First-principles data

diamond cubic Si, complex formed by a substitutional gold dopant and an interstitial sodium atom (Au$_\text{Si}$–Na$_\text{i}$), total spin moment of 1 μB in the +1 charge state and 0 μB in the 0 charge state by HISS (remark: the spin is unsure; such values missed their lab check) → vertical transition energy for radiative electron capture, initial charge state +1 0.87 eV, Franck-Condon photoionization energy for electron release from charge 0 1.15 eV, photon energy of vertical emission on hole capture at charge 0, if radiative 0.27 eV, vertical photoionisation energy for hole release from charge state +1 0.55 eV
wurtzite GaN (P63mc), interstitial H next to interstitial N, net spin 0 μB at charge +2 and 1 μB at charge +1 by HISS (remark: the pair isn't bound at some charges; such values missed their lab check) → vertical transition energy for radiative electron capture, initial charge state +2 2.50 eV, vertical photoionisation energy for hole release from charge state +2 1.56 eV
β-Si$_3$N$_4$, complex formed by a magnesium-for-silicon substitution and silicon on the nitrogen site (Mg$_\text{Si}$–Si$_\text{N}$), nitrogen site having 3 silicon neighbours, mean distance 1.74 Å, excess of spin-up over spin-down worth 1 μB at charge -2 and 0 μB at charge -3 by DD-r²SCAN (remark: the pair isn't bound at some charges; such values missed their lab check) → vertical transition energy for radiative electron capture, initial charge state -2 0.87 eV, Franck-Condon photoionization energy for electron release from charge -3 3.23 eV, photon energy of vertical emission on hole capture at charge -3, if radiative 3.72 eV, vertical photoionisation energy for hole release from charge state -2 6.09 eV
θ-Al$_2$O$_3$, nitrogen-for-oxygen substitution (N$_\text{O}$), O sublattice position coordinated by 3 Al atoms, mean separation 1.83 Å, total spin magnetization 1 μB (charge state +2), 0 μB (charge state +1), metastable state of the +1 defect by DFT-r2SCAN (remark: such energies were too low in their lab check) → vertical transition energy for radiative electron capture, initial charge state +2 3.06 eV, vertical photoionisation energy for hole release from charge state +2 2.51 eV
monoclinic HfO$_2$ (P2$_1$/c), complex formed by a tungsten-for-hafnium substitution and a hafnium vacancy (W$_\text{Hf}$–V$_\text{Hf}$), total spin moment of 2 μB in the +2 charge state and 1 μB in the +1 charge state by HISS (remark: the same atoms are lower as another defect; the pair isn't bound at some charges; such values missed their lab check) → vertical transition energy for radiative electron capture, initial charge state +2 3.36 eV
zincblende SiC, gallium-for-silicon substitution (Ga$_\text{Si}$), total spin moment of 1 μB in the 0 charge state and 0 μB in the -1 charge state by DD-r²SCAN (remark: such values missed their lab check) → vertical transition energy for radiative electron capture, initial charge state 0 1.79 eV, vertical photoionisation energy for hole release from charge state 0 0.81 eV
quartz (SiO$_2$) (P3$_2$21), complex formed by a boron-for-silicon substitution and an interstitial copper atom (B$_\text{Si}$–Cu$_\text{i}$), μ$_{tot}$(q = -1) = 1 μB, μ$_{tot}$(q = -2) = 0 μB, q = -1 in a metastable atomic configuration by DD-r²SCAN (remark: it has rearranged away from the named sites; one charge is never the lowest (negative U); such values missed their lab check) → vertical transition energy for radiative electron capture, initial charge state -1 2.65 eV, Franck-Condon photoionization energy for electron release from charge -2 5.01 eV, photon energy of vertical emission on hole capture at charge -2, if radiative 5.57 eV, vertical photoionisation energy for hole release from charge state -1 7.93 eV
monoclinic ZrO$_2$, technetium-for-zirconium substitution (Tc$_\text{Zr}$), μ$_{tot}$(q = -3) = 2 μB, μ$_{tot}$(q = -4) = 1 μB, q = -4 in a metastable atomic configuration by DFT-HSE06 (remark: one charge is never the lowest (negative U); the spin is unsure; one charge would lose its carrier to a band; the host also self-traps holes; such energies were too low in their lab check) → photon energy of vertical emission on hole capture at charge -4, if radiative 3.97 eV